We ran DFT (r2SCAN) on a neutral germanium vacancy defect (v<sub>Ge</sub>) in ordered TiSi<sub>0.75</sub>Ge<sub>0.25</sub> in P2/m, monoclinic (32 atoms/cell) and found that its density of states within about 0.4 eV of the Fermi energy is 0.615 states/eV per atom.

We ran hybrid DFT (HSE06) on AgNiS<sub>2</sub> in P6<sub>3</sub>/mmc, hexagonal and found that its theoretical band-gap energy is 0.00 eV.